Calculated properties

| Compound | Symmetry | System | Theory | Result |
|---|---|---|---|---|
| clinopyroxene CaZnGe$_2$O$_6$ | - | at a temperature of 600 K | DFT-r2SCAN | third- to second-order force ratio F$_3$/F$_2$ in percent at classical thermal displacements 22; percent 4-phonon contribution to τ⁻¹ of heat-carrying phonons 14; tunnelling contribution as a percentage of thermal conductivity 31 |
| ordered AgInTe$_{1.5}$S$_{0.5}$ | C2 | hole carriers | HSE06+SOC | S (600 K, doping 1e+18 cm⁻³) 556 uV/K; S (600 K, doping 1e+19 cm⁻³) 362 uV/K; S (600 K, doping 1e+20 cm⁻³) 193 uV/K; S (600 K, doping 1e+21 cm⁻³) 76 uV/K |
| indium niobate | C2/m | at a temperature of 300 K | DFT-r2SCAN | cutoff frequency for 50% of the phonon heat transport in 100 nm grains 91 cm-1; cutoff frequency for 90% of the phonon heat transport in 100 nm grains 338 cm-1 |
| K$_4$Hf$_5$O$_{12}$ (potassium hafnium oxide) | P$\bar{3}$m1 | - | DFT-r2SCAN | strongest IR peak position 608 cm-1; integrated intensity of the strongest infrared absorption band 4221 km/mol; infrared intensity sum 19879 km/mol; highest LO frequency of the IR-active modes 855 cm-1 |
| Sr$_2$PtHfO$_6$ (strontium platinum hafnium oxide) | C2/m | hole carriers | HSE06+SOC | S (900 K, doping 1e+18 cm⁻³) 828 uV/K; S (900 K, doping 1e+19 cm⁻³) 630 uV/K; S (900 K, doping 1e+20 cm⁻³) 431 uV/K; S (900 K, doping 1e+21 cm⁻³) 232 uV/K |
| HfNiCuSi$_2$ (hafnium nickel copper silicide) | I$\bar{4}$m2 | - | PBEsol+SOC | energy below which phonons contribute half of the electrical resistivity at 77 K 14 meV |
| intermetallic Nd$_4$MgIr | F$\bar{4}$3m | - | DFT-r2SCAN | λ$_{ep}$ 0.53; partial λ of the lowest three phonon branches relative to λ$_{tot}$ 10 %; critical temperature for superconductivity with the 4f electrons treated as nonmagnetic 0.77 K; T$_c$ (anisotropic gap, no 4f moments) 0.81 K; superconducting transition temperature from the McMillan equation without 4f moments 0.88 K; superconducting T$_c$^AD with 4f magnetism ignored 0.90 K |
| delafossite cuprous ferrite | R$\bar{3}$m | - | r²SCAN+U and PBEsol+U | strongest IR peak position 346 cm-1; integrated intensity of the strongest infrared absorption band 2024 km/mol; infrared intensity sum 2651 km/mol; highest LO frequency of the IR-active modes 672 cm-1 |